DFT results

formula	space group	theory	result
C34H32N2S2	#2	r2SCAN+rVV10 shifted to the HSE06 gap	long-wavelength refractive index 2.05; high-frequency dielectric constant ε_∞ 4.21; n at 589 nm 2.51; birefringence Δn at long wavelengths 1.003; birefringence (λ = 589 nm) 1.920; direct-transition absorption onset at α = 1 × 10⁴ cm⁻¹ 2.45 eV
Ta3CS3	#11	r2SCAN	interband ε_2 averaged over 800–2500 nm 14